First-principles data

SrPO3F (P21/c), neutral O vacancy (site 2 of 3), 24-atom cell, from the pure elements | TM (remark: doubtful: it includes the strain energy of another functional's geometry) | E_form 4.33 eV
YScO2 (R-3m), (11-20) surface, 10.6 Å film | HSE06 (remark: doubtful: it includes the strain energy of another functional's geometry) | surface energy σ 1.10 J m⁻²
In3Al5P6Sb2 (Cm, No. 8), neutral antimony monovacancy (next to 4 Al), 48-atom supercell | r²SCAN | DOS within ~0.4 eV of E_F 0.064 states/eV per atom
GaB4P5 (R3m), Sn substituting for Ga, 1 in 4 | r²SCAN | cell parameter a 3.323 Å | cell length c 41.90 Å | average nearest-neighbor distance at the 4-coordinate dopant site 2.395 Å | relative change in mean atomic volume 1.222 %
Y2Sb (P4/nmm, No. 129) | PBEsol | ΔH_f -0.89 eV atom⁻¹
Pd3Pt5Si2Ge6 (Pm, No. 6), neutral palladium antisite on the platinum site (next to 5 Ge, 2 Pd, 2 Pt and 1 Si), 32-atom supercell | r²SCAN | average outward displacement of the defect's nearest neighbors -0.005 Å | maximum host-atom displacement Δr_max 0.034 Å
InCu3O2 (Cmce), (110) surface, 6.9 Å film | PBEsol | electron affinity χ 4.26 eV
aluminum orthoarsenate(100) (Cmmm, No. 65), d_slab = 6.0 Å | vdW-DF-cx | VBM depth below vacuum 8.11 eV
BaLa2Co(11-20) (R3m, No. 160), d_slab = 4.1 Å | HSE06 | computed energy band gap 0.00 eV
Ga3Al2As4Sb (Cm, No. 8) | HSE06 | ΔH_f -0.46 eV atom⁻¹
HfZrSn2S8, (100) film, approx. thickness 12 Å, Te instead of the outermost S | HISS | computed minimum direct band gap 0.895 eV
Cu2HgSnS2Se2 (C2, No. 5), chlorine substituting for sulfur, 1 out of 8 | PET-OMat-S+D3(BJ) (machine-learned potential) | ΔE_sub -0.05 eV
Cd2HgS2Se(100) (Cmc21, No. 36), d_slab = 6.3 Å | Stillinger-Weber (force field) | surface energy σ 0.89 J m⁻²
BaIr2In5 (Immm, No. 71) | r²SCAN+rVV10+SOC | DOS within ~0.2 eV of E_F 0.484 states/eV per atom
K2ICl (P4/mmm, No. 123) | PET-OMAD-S (machine-learned potential) | B_0 15 GPa
VSb3Rh12 (Im-3m, No. 229) | PBEsol | atomic volume 14.6 Å^3/atom
Ca3Mg2Ag(110) (P4/mmm, No. 123), d_slab = 7.9 Å | r²SCAN+D3(BJ) | surface energy σ 0.76 J m⁻²
HgZn3STe3 (Amm2, No. 38) | SevenNet-0 (machine-learned potential) (remark: without LO-TO splitting) | maximum zone-center phonon frequency (no LO-TO splitting) 226 cm⁻¹
Co4PdNi(010) (Amm2, No. 38), d_slab = 6.4 Å | PBEsol | DOS within ~0.2 eV of E_F 1.186 states/eV per atom | spin polarization ratio near the Fermi energy -71.70 % | highest spin magnetic moment among all atomic sites 2.001 μB
Ta3W5 (Im-3m), V substituting for Ta, 1 in 12 | PBEsol | ΔE_sub 0.24 eV
MgPb3S2Se2 (R-3m), (10-10) surface, 3.6 Å film | HSE06 | average nearest-neighbour interatomic distance 2.619 Å | extent of the slab's atomic coordinates along the surface normal 3.660 Å | shortest interatomic contact 2.285 Å
ScPd4ZnIn2 (Immm, No. 71) | r²SCAN | density 9.510 g cm⁻³ | average nearest-neighbour interatomic distance 2.745 Å | cell parameter a 6.446 Å | b 6.560 Å | cell length c 12.65 Å | average distance between In and its 8 nearest neighbours 2.797 Å
Cd3Zn3Se5Te (Cm, No. 8), neutral cadmium monovacancy (site 2 of 3), 36-atom cell, μ_i = μ_i(pure element) | r²SCAN | E_form 3.42 eV
CrRuIr6 (P4/mmm, No. 123), silver substituting for iridium (site 1 of 2), 1 out of 24 | PBEsol+DMFT | largest long-lived d-shell local moment in the paramagnetic state 1.496 μB | largest unscreened (instantaneous) d-shell local moment 2.516 μB
NbCo2Al3(110) (P4/mmm, No. 123), d_slab = 8.0 Å | PBEsol | surface energy σ 2.29 J m⁻²
LaYGeSe(11-20) (R3m, No. 160), d_slab = 8.4 Å | PBEsol | computed energy band gap 0.00 eV
Ga8Te3Se5, arsenic substituting for selenium (site 1 of 5) in a sheet, 10% As doping | HSE06 | computed largest eigenvalue gap in the neighborhood of the Fermi level 1.420 eV | computed E_LUMO − E_HOMO 0.685 eV | total spin magnetic moment of the cell 1 μB | highest spin magnetic moment among all atomic sites 0.253 μB
LaGa (Cmcm, No. 63) | LDA (remark: doubtful: it includes the strain energy of another functional's geometry) | ΔH_f -0.56 eV atom⁻¹
Hf2GaC(11-20) (R-3m, No. 166), d_slab = 9.8 Å | r²SCAN+SOC | WF 3.47 eV
fluorite ceric oxide(111), d_slab = 6.2 Å | r²SCAN | electron affinity χ 4.38 eV [measured: CeO2 (Fm-3m): electron affinity 4 eV (from conduction band minimum versus vacuum)]
CsKNaP (P-3m1), neutral K vacancy, 32-atom cell, from the pure elements | LDA (remark: doubtful: it includes the strain energy of another functional's geometry) | E_form 1.34 eV
ZrRu3C (Pm-3m) | r²SCAN | DOS within ~0.4 eV of E_F 0.314 states/eV per atom